{"compound": "gaseous RuCp(SiH3)(CO)", "system": "name: carbonyl(cyclopentadienyl)(silyl)ruthenium", "method": "G0W0@ωB97X-D3(BJ)//ωB97X-D3(BJ)", "remark": "not checked against measurements", "electron binding energy of occupied level 19, numbered downward from the highest with degenerate levels taken together [eV]": 27.3, "electron binding energy of occupied level 20, numbered downward from the highest with degenerate levels taken together [eV]": 33.6}
{"compound": "gaseous Ga(MeCp)Me", "system": "name: methyl(methylcyclopentadienyl)gallium", "method": "G0W0@ωB97X-D3(BJ)//ωB97X-D3(BJ)", "remark": "not checked against measurements", "electron binding energy of occupied level 19, numbered downward from the highest with degenerate levels taken together [eV]": 22.1, "electron binding energy of occupied level 20, numbered downward from the highest with degenerate levels taken together [eV]": 23.8, "electron binding energy of occupied level 21, numbered downward from the highest with degenerate levels taken together [eV]": 25.3, "electron binding energy of occupied level 22, numbered downward from the highest with degenerate levels taken together [eV]": 26.9}
{"compound": "gaseous SiH(NHtBu)2", "system": "name: bis(tert-butylamido)hydridosilicon", "method": "G0W0@ωB97X-D3(BJ)//ωB97X-D3(BJ)", "remark": "not checked against measurements", "electron binding energy of occupied level 19, numbered downward from the highest with degenerate levels taken together [eV]": 17.1, "electron binding energy of occupied level 20, numbered downward from the highest with degenerate levels taken together [eV]": 18.3, "electron binding energy of occupied level 21, numbered downward from the highest with degenerate levels taken together [eV]": 18.7, "electron binding energy of occupied level 22, numbered downward from the highest with degenerate levels taken together [eV]": 22.3, "electron binding energy of occupied level 23, numbered downward from the highest with degenerate levels taken together [eV]": 24.1, "electron binding energy of occupied level 24, numbered downward from the highest with degenerate levels taken together [eV]": 27.2}
{"compound": "gaseous Mo(NtBu)2F2", "system": "name: bis(tert-butylimido)difluoromolybdenum", "method": "G0W0@ωB97X-D3(BJ)//ωB97X-D3(BJ)", "remark": "not checked against measurements", "electron binding energy of occupied level 19, numbered downward from the highest with degenerate levels taken together [eV]": 16.0, "electron binding energy of occupied level 20, numbered downward from the highest with degenerate levels taken together [eV]": 18.1, "electron binding energy of occupied level 21, numbered downward from the highest with degenerate levels taken together [eV]": 22.6, "electron binding energy of occupied level 22, numbered downward from the highest with degenerate levels taken together [eV]": 23.2, "electron binding energy of occupied level 23, numbered downward from the highest with degenerate levels taken together [eV]": 27.0, "electron binding energy of occupied level 24, numbered downward from the highest with degenerate levels taken together [eV]": 34.8}